{"compound": "SiS2", "space_group": "P42/nmc", "method": "LDA", "highest Γ-point phonon frequency of the simulation cell [cm-1]": 641.4}
{"compound": "GaMoHf", "space_group": "P4/nmm", "method": "PET-OMat-S (machine-learned potential)", "highest Γ-point phonon frequency of the simulation cell [cm-1]": 243.1}
{"compound": "InZnPdRh", "space_group": "Cmm2", "method": "PET-OMat-S (machine-learned potential)", "remark": "doubtful: it relaxed to a cell whose proportions differ from the given one's by over 8%", "highest Γ-point phonon frequency of the simulation cell [cm-1]": 195.1}
{"compound": "Bi2Ca3", "space_group": "P-3m1", "method": "PET-OMAD-S (machine-learned potential)", "highest Γ-point phonon frequency of the simulation cell [cm-1]": 171.6}
{"compound": "CdHgS2", "space_group": "I-42d", "method": "GGA-PBEsol", "highest Γ-point phonon frequency of the simulation cell [cm-1]": 284.5}
{"compound": "Ga2CoSe4", "space_group": "I-42m", "system": "constrained to the MnGa2Se4 lattice", "method": "GGA-PBEsol", "highest Γ-point phonon frequency of the simulation cell [cm-1]": 269.0, "highest spin moment of any atom [Bohr magnetons]": 2.058}
{"compound": "Tl2SBr6", "space_group": "Fm-3m", "method": "optPBE-vdW", "highest Γ-point phonon frequency of the simulation cell [cm-1]": 278.5}
{"compound": "Hf2Co", "space_group": "I4/mcm", "method": "CHGNet 0.3.0 (machine-learned potential)", "highest Γ-point phonon frequency of the simulation cell [cm-1]": 117.2}
{"compound": "Ga2In2Te5S", "space_group": "Cm", "method": "rVV10", "highest Γ-point phonon frequency of the simulation cell [cm-1]": 229.2, "alloy formation enthalpy from the Cmc21 parent compounds InGaS3 and InGaTe3 [meV per atom]": 39.48}
{"compound": "cubic double perovskite NiIrSr2O6", "method": "HSE", "highest Γ-point phonon frequency of the simulation cell [cm-1]": 821.0, "highest spin moment of any atom [Bohr magnetons]": 1.792}
{"compound": "Al2In2AsBi3", "space_group": "Pmm2", "method": "r²SCAN", "highest Γ-point phonon frequency of the simulation cell [cm-1]": 312.4, "alloy formation enthalpy from the Pmm2 parent compounds Al4AsBi3 and In4AsBi3 [meV per atom]": 6.458}
{"compound": "ZnCaCl4", "space_group": "I41/a", "method": "HSE", "highest Γ-point phonon frequency of the simulation cell [cm-1]": 287.2}
{"compound": "InCu4", "space_group": "I4/m", "method": "PET-OMAD-S (machine-learned potential)", "highest Γ-point phonon frequency of the simulation cell [cm-1]": 198.5}
{"compound": "CdAgLiSiSe3Te", "space_group": "P1", "method": "HSE", "highest Γ-point phonon frequency of the simulation cell [cm-1]": 423.0, "alloy formation enthalpy from the Cm parent compounds Ag2CdSiSe3Te and Li2CdSiSe3Te [meV per atom]": -2.720}
{"compound": "GaNi2Hf2Sb", "space_group": "I-42d", "method": "HSE", "highest Γ-point phonon frequency of the simulation cell [cm-1]": 249.8}
{"compound": "Cu2KRbO2", "space_group": "Amm2", "method": "r²SCAN", "highest Γ-point phonon frequency of the simulation cell [cm-1]": 627.9, "alloy formation enthalpy from the Cmcm parent compounds KCuO and RbCuO [meV per atom]": 6.435}
{"compound": "RbAsSe3", "space_group": "Immm", "method": "GGA-PBEsol", "highest Γ-point phonon frequency of the simulation cell [cm-1]": 318.6}
{"compound": "ordered Cd0.75Hg0.25Te", "space_group": "Amm2", "method": "GGA-PBEsol", "highest Γ-point phonon frequency of the simulation cell [cm-1]": 157.8, "alloy formation enthalpy from the P42/mnm parent compounds CdTe and HgTe [meV per atom]": 3.208}
{"compound": "Cd6Te4SSe", "space_group": "Cm", "method": "HSE", "highest Γ-point phonon frequency of the simulation cell [cm-1]": 254.2, "alloy formation enthalpy from the P31m parent compounds Cd6S5Se and Cd6Te5Se [meV per atom]": 7.012}
{"compound": "Zn3Se2S", "space_group": "Cmc21", "method": "GGA-PBEsol", "highest Γ-point phonon frequency of the simulation cell [cm-1]": 313.1, "alloy formation enthalpy from the P63mc parent compounds ZnS and ZnSe [meV per atom]": 3.735}
{"compound": "AlInTlAgF6", "space_group": "F-43m", "method": "HISS", "highest Γ-point phonon frequency of the simulation cell [cm-1]": 560.5}
{"compound": "AlZn2KS4", "space_group": "I-42m", "method": "r²SCAN", "highest Γ-point phonon frequency of the simulation cell [cm-1]": 459.3}
{"compound": "ZrMnCo3Cu", "space_group": "R3m", "method": "SevenNet-l3i5 (machine-learned potential)", "highest Γ-point phonon frequency of the simulation cell [cm-1]": 312.9, "alloy formation enthalpy from the F-43m parent compounds ZrCo4Cu and ZrMn4Cu [meV per atom]": 3.483}
{"compound": "CaHN", "space_group": "Ama2", "method": "PET-OMat-S (machine-learned potential)", "highest Γ-point phonon frequency of the simulation cell [cm-1]": 3118}